First-principles data

When C8H20AlN3 [P-1] is calculated with r²SCAN+rVV10, the hole mass (at 9° from a) is 4.6 m_e, the hole mass (at 20° from [10−1]) is 10 m_e and the hole mass (at 16° from the normal to the ac plane) is 24 m_e.